gallium nitride, complex of calcium replacing gallium and manganese replacing gallium, total magnetization (μB): 2 for q = +1, 3 for q = 0 by HISS (remark: such barriers missed their lab check, and real ones can be far lower) → Marcus electron-capture barrier, q = +1 2.10 eV, classical hole capture barrier at charge 0 from the configuration coordinate diagram 0.02 eV, Marcus hole-capture barrier, q = 0 0.00 eV
the reaction SiH3CH3* → CH3* + SiH3* on Ni-terminated δ-Ni2Si(100) (axes b < a < c) precovered with 7.6 CH3 per nm², 1.05 nm² cell by harmonic transition-state theory on rev-vdW-DF2 (remark: this method missed its lab check on clean surfaces' barriers; the layer rearranges into a higher form than its reference, and a lower one may exist; the search may have missed a lower arrangement of the layer; only an estimate, as no saddle converged) → log10 of the forward rate coefficient in s⁻¹ at 200 °C -14.3, log10 of the forward rate coefficient in s⁻¹ at 300 °C -10.1, log10 of the forward rate coefficient in s⁻¹ at 400 °C -7.1, log10 of the reverse reaction rate per site in s⁻¹ at unit coverages and 300 °C 4.8, common logarithm of the reaction probability per surface collision from the gas phase at 300 °C, layer blocking not included -23.0
aluminum antimonide, silver in an interstitial position by DD-RSH-CAM (remark: a lower state may be missing; a charge may not be stable; this method missed its lab check on levels) → no-phonon line energy for hole trapping by the defect in charge state 0 1.40 eV, reorganization energy for hole capture by the q = 0 defect 0.09 eV, Eem (radiative h⁺ capture, initial charge 0) 1.32 eV, 300 K emission peak width (FWHM) for capture of a VBM hole by the 0 charge state 0.16 eV
polar orthorhombic (Pca21) Hf0.5Zr0.5O2 with Y on 9.38% of the cation sites and V on 9.38% of the cation sites, stress-free, one quasi-random Hf13Zr13Y3V3O64 cell, single domain, axis 1 the long one and 3 along the polarization as counted from fluorite by LDA (remark: not checked against measurements) → piezoelectric modulus e31 -0.83 C/m2, piezoelectric modulus e32 -1.32 C/m2, piezoelectric modulus e15 -0.35 C/m2, piezoelectric modulus e24 0.85 C/m2
O vacancy with added NH near the a-La₂O₃/a-SiO₂ interface, 0.5 Å into the a-La₂O₃ from interface 1 by HISS (remark: one site in one model; not checked against measurements) → NH binding energy (positive = bound) vs. the free radical, charge state +1 before and after 4.85 eV, NH binding energy (positive = bound) vs. the free radical, charge state 0 before and after 6.13 eV, BE vs. free NH radical (mid-gap EF in a-La₂O₃, positive = bound) 6.13 eV
shorted capacitor of wurtzite Al0.67Sc0.33N (0001) on Pt(111) and under Zr-ended ZrN(111), 8 cation planes thick, ordered alloy with zigzag chains of the rarer cation, fcc Pt and rock-salt ZrN strained to fit the film, abrupt single-domain model, polarized away from the top interface by TASK on r2SCAN+rVV10 geometries (remark: the same calculation in HSE06 missed its lab check) → electron barrier Φe at the interface with negative bound polarization charge 1.28 eV, n-type SBH (polarization into the interface) 2.75 eV, EF − EV at the interface that the polarisation points away from 2.76 eV, depth of the valence-band maximum below the electrode Fermi level (P toward the interface) 1.29 eV
SiHCl₂ adsorbate on a C54-type TiSi₂(111) slab with Si termination and 10.3 preadsorbed CH₃ per nm², simulation cell of 1.36 nm² in the surface plane by optB88-vdW//rev-vdW-DF2 (remark: the same calculation in rev-vdW-DF2 missed its lab check on clean surfaces; the surface itself rearranges; includes a transfer of charge that depends on the cell, and is probably overstated; the layer has a lower arrangement that the search missed; may include a further rebuilding of the surface; it binds differently on the clean surface) → coverage-induced change in adsorption energy from the clean surface (positive if weaker) 1.56 eV
aluminum nitride [P6₃mc], Be_Al at a c-type screw threading dislocation, b = [0001], line direction [0001], lowest-energy core found, one defect every 10.0 Å along the line by HSE06 on r2SCAN geometries (remark: the same calculation in r2SCAN missed its lab check in Si) → defect–dislocation binding energy at EF = EV + 1.8 eV, positive for attraction 4.10 eV, defect–dislocation binding energy at EF = EV + 3.94 eV, positive for attraction 2.21 eV
4H-silicon carbide, nickel replacing silicon, polytype 4H, Si h-site, defect charge -2, spin 2S = 2, no carrier-phonon scattering, orientational average by r2SCAN + T-matrix and Boltzmann transport (remark: this method missed its lab check on dopants that give free carriers; the defect's scattering is probably a little low; leaves out scattering by the defect's spin or reorientation) → defect concentration for a 10% reduction in lattice thermal conductivity at 300 K 2.2e+18 per cm³, defect concentration for a 50% reduction in lattice thermal conductivity at 300 K 5.3e+19 per cm³
a shorted capacitor of polar (Pca21) HfO2 (111) between Ru(0001) electrodes, 6 cation planes thick, hcp Ru strained to fit the film, abrupt single-domain model, polarization counted from cubic fluorite, polarized from bottom to top, with one O vacancy just under cation plane 2 from the bottom (by its place in the cubic fluorite), on a site that is fourfold in the bulk, one per 45 Å², neutral cell by r2SCAN+rVV10 (remark: not checked against measurements) → distance from the vacancy to the nearest O atom after relaxation 2.19 Å, distance from the vacancy to the nearest Hf atom after relaxation 2.23 Å
amorphous SnO2, one triplet O2 molecule, at one cell's bottleneck, centred 1.37 Å from the nearest atom of the undisturbed glass, closest contact O to Sn 2.18 Å, at the transition state by r2SCAN+rVV10 (remark: a learned potential made the glass; bonds of the glass change; the search can miss sites where the gas takes an electron or reacts; what the saddle joins is unconfirmed; the barrier is only a lower bound for its path; the gas is partly an ion, which semilocal DFT favours; some of the gas's spin passes to the glass; a lower path may be missing) → molecular Bader charge -0.87 e, on-molecule spin as a fraction of the free-molecule spin (S/S_free) 0.43, intramolecular bond length 1.343 Å, max. glass-atom displacement 2.07 Å, glass deformation energy E_def 5.58 eV, strain energy remaining after removal of the gas 0.10 eV
gas-phase reaction Hf(CH3O)(MeCp)2(CH3) + cyclo[CH2SiH2CH2SiH2] → Hf(CH2SiH2CH2SiH2(cyclo[CHCHCHCHC(CH3)]))(CH3O)(MeCp)(CH3), second reactant: a molecular model of a carbosilane ring of two Si; surface modeled: a low-k organosilicate by transition-state theory with Eckart tunneling on ωB97M-V//ωB97X-D3(BJ) (remark: not checked against measurements; another of the model's groups binds in the highest saddle, which may lie too low) → log10 rate constant (cm3 molecule-1 s-1, 100 °C, high-P limit) -44.9, log10 rate constant (cm3 molecule-1 s-1, 200 °C, high-P limit) -38.8, log10 rate constant (cm3 molecule-1 s-1, 300 °C, high-P limit) -34.8, log10 rate constant (cm3 molecule-1 s-1, 400 °C, high-P limit) -32.0